DFT results

cubic BAs (F-43m, no. 216), point defect Ta_i by DD-RSH-CAM (remark: a lower state may be missing; spin-orbit coupling matters here, and is left out; less sure for a partly filled d or f shell; this method missed its lab check) => (+1/0) defect level above the top of the valence band 0.97 eV, (+1/0) defect level below the bottom of the conduction band 0.83 eV, (0/−1) defect level above the top of the valence band 1.50 eV, (0/−1) defect level below the bottom of the conduction band 0.29 eV
electron-impact cracking of SnCl3Br gas to SnCl3⁺ + Br + 2e⁻ by r2SCAN-D4//ωB97X-D3(BJ) (remark: not checked against measurements) => minimum energy thermochemically required for the reaction at 0 K 11.75 eV
isolated neutral N–O atom pair, lowest electronic state found, relative to the separated-atom limit by scalar-relativistic CCSD(T) (remark: not checked against measurements) => interatomic potential at 0.6 Å 68.80 eV, interatomic potential at 0.7 Å 29.54 eV, interatomic potential at 0.8 Å 10.09 eV, interatomic potential at 0.9 Å -0.038 eV, interatomic potential at 1 Å -4.577 eV
CH3-functionalized a-SiO2 with 4.1 Si-CH3 sites per nm², surface C atom (bonded to 3 H, and to C of the adsorbate; 0.8 Å below the adsorbate-free surface's top heavy atom) beside reacted C2H4 (turned into C3H7 (with CH3 from the slab, on Si)), adsorption density 0.69 nm⁻² by PBEsol ΔSCF on r2SCAN+rVV10 geometries (remark: its lab check passed, but had no case like this; one small patch, and a learned potential made the glass; other products may be lower) => C 1s binding energy (referenced to the vacuum level of the adsorbate-free surface, calibrated to one measured line) 289.49 eV